DFT results

According to r2SCAN, NbCu<sub>2</sub>(10-12) surface (space group P6/mmm) has a surface energy γ of 2.29 J m-2.

According to r2SCAN+rVV10, Ba2ScSbO6 (space group Fm-3m) has a cell volume per atom of 13.8 Å3/atom.

At the r2SCAN level, Sc<sub>2</sub>Se<sub>2</sub>S (space group Fddd) shows a bulk modulus of 55 GPa.

According to r2SCAN+U+rVV10, MnVOF<sub>5</sub>·4H<sub>2</sub>O(001) surface (space group P2<sub>1</sub>) has an ionisation energy of 6.61 eV.

According to r2SCAN+DMFT at 600 K with a fixed double counting, paramagnetic, La<sub>3</sub>Ni<sub>2</sub>In<sub>7</sub> (space group Cmmm) has a paramagnetic DMFT band gap of 0.0 eV, a ratio of the DMFT effective mass to the band mass of 1.08, a largest equal-time local moment along one axis in DMFT of 0.98 Bohr magnetons and a largest screened local moment along one axis from paramagnetic DMFT of 0.05 Bohr magnetons.

At the r2SCAN+DMFT on the frontier bands at 600 K level, Mg<sub>5</sub>VO<sub>6</sub> (space group P2/m) (bands: r2scan, kelvin: 600) shows an instantaneous on-site magnetic moment along a single axis from dynamical mean-field theory applied to the frontier bands of 2.99 Bohr magnetons.

According to r2SCAN, Mn<sub>2</sub>RuSi (space group F-43m) has a bulk modulus of 150 GPa.

According to r2SCAN, Sc<sub>5</sub>Ge<sub>3</sub>(11-22) surface (space group P6<sub>3</sub>/mcm) has a WF of 3.52 eV.